water-solvated [GeF(OH)(H₂O)₂] complex, seesaw geometry, singlet state by ωB97M-V/SMD//B3LYP-D4 with no outer waters => Wiberg bond order from Ge to F 0.59, Wiberg bond order from Ge to hydroxide 0.77, lowest Wiberg bond order from Ge to water 0.21, highest Wiberg bond order from Ge to water 0.22